Computed values

crystal; space group; case; theory; ionisation energy [eV]
Ba2H3I; P-3m1; (11-20) surface, 8.9 Å thin film; HLE16; 4.9
Sn2GeSi; P21/m; (010) surface, 4.3 Å film, hydrogen-capped; vdW-DF2; 5.3